WMo3TeS4Se3 (Pm)
functional: LDA
hole mass (harmonic mean over directions): 0.998 m_e

Co4GeSi3 (R3), neutral Co monovacancy (next to 6 Co, 1 Ge and 6 Si), 32-atom cell, chemical potentials of the pure elements
functional: PBEsol
remark: doubtful: it includes the strain energy of another functional's geometry
formation energy: 1.5 eV

rhombohedral molybdenum disulfide
functional: PBE+rVV10L
computed smallest direct gap: 1.727 eV

Fe (I4/mmm), neutral O interstitial, 32-atom cell
functional: PBE
largest shift of a host atom: 0.153 Å

wurtzite aluminum phosphide (P63mc), (11-20)-oriented surface, 5.8-Å-thick slab
functional: r²SCAN
computed smallest direct gap: 1.822 eV
expt.: bulk AlP (F-43m): smallest direct gap 3.6 eV (298 K)

ScInN2 (P3m1)
functional: PBE
remark: doubtful: it includes the strain energy of another functional's geometry
formation energy: -0.8 eV/atom

Sc8CuAg3Al4 (Pm-3m)
functional: SevenNet-l3i5 (machine-learned potential)
bulk modulus: 77 GPa

SnPbSTe (R3m)
functional: WC
computed widest gap near the Fermi level: 0.211 eV
computed gap between filled and empty levels: 0.211 eV

Ni3Al4 (C2/m), (001)-oriented surface, 9.1-Å-thick slab
functional: MEAM (force field)
surface energy: 1.2 J/m2

lithium chloride (LiCl) (Immm), neutral Li monovacancy, biaxially strained by -2% in the (110) plane, supercell of 32 atoms, lithium-rich
functional: MACE-MPA-0+D3(BJ) (machine-learned potential)
formation energy: 4.5 eV

ScZnInO4 (R3m), (11-20)-oriented surface, 8.6-Å-thick slab
functional: PBEsol
computed smallest direct gap: 1.713 eV

GaAl4Sb5 (Imm2), (100)-oriented surface, 8.7-Å-thick slab
functional: r²SCAN
electron affinity: 4.0 eV